{"formula": "MgSn2Se4", "sg": "C2/m", "xc": "r²SCAN + spin-orbit coupling", "valence-band spin-splitting energy [meV]": 0.00, "valence-band spin-splitting coefficient α [eV Å]": 0.00, "CB spin splitting [meV]": 0.00, "spin-splitting coefficient αCB [eV Å]": 0.00}
{"formula": "Na3Li(CO3)2", "sg": "C2/m", "xc": "r²SCAN + spin-orbit coupling", "valence-band spin-splitting energy [meV]": 0.00, "valence-band spin-splitting coefficient α [eV Å]": 0.00, "CB spin splitting [meV]": 0.00, "spin-splitting coefficient αCB [eV Å]": 0.00}
{"formula": "monoclinic PdSeO3", "sg": "C2/m, no. 12", "xc": "r²SCAN + spin-orbit coupling", "valence-band spin-splitting energy [meV]": 0.00, "valence-band spin-splitting coefficient α [eV Å]": 0.00, "CB spin splitting [meV]": 0.00, "spin-splitting coefficient αCB [eV Å]": 0.00}
{"formula": "triclinic NbSe2Br2", "sg": "P-1, no. 2", "xc": "r²SCAN + spin-orbit coupling", "valence-band spin-splitting energy [meV]": 0.00, "valence-band spin-splitting coefficient α [eV Å]": 0.00, "CB spin splitting [meV]": 0.00, "spin-splitting coefficient αCB [eV Å]": 0.00}
{"formula": "monoclinic NH4Zn(NH3)PO4", "sg": "P21/c, no. 14", "xc": "r²SCAN + spin-orbit coupling", "valence-band spin-splitting energy [meV]": 0.00, "valence-band spin-splitting coefficient α [eV Å]": 0.00, "CB spin splitting [meV]": 0.00, "spin-splitting coefficient αCB [eV Å]": 0.00}
{"formula": "rhombohedral Tl3AsSe3", "sg": "R3m, no. 160", "xc": "r²SCAN + spin-orbit coupling", "valence-band spin-splitting energy [meV]": 38, "valence-band spin-splitting coefficient α [eV Å]": 0.47, "CB spin splitting [meV]": 7, "spin-splitting coefficient αCB [eV Å]": 0.27}
{"formula": "LaSbS3", "sg": "P21/c", "xc": "r²SCAN + spin-orbit coupling", "valence-band spin-splitting energy [meV]": 0.00, "valence-band spin-splitting coefficient α [eV Å]": 0.00, "CB spin splitting [meV]": 0.00, "spin-splitting coefficient αCB [eV Å]": 0.00}
{"formula": "cubic CaLa2O4", "sg": "Fd-3m, no. 227", "xc": "r²SCAN + spin-orbit coupling", "valence-band spin-splitting energy [meV]": 0.00, "valence-band spin-splitting coefficient α [eV Å]": 0.00, "CB spin splitting [meV]": 0.00, "spin-splitting coefficient αCB [eV Å]": 0.00}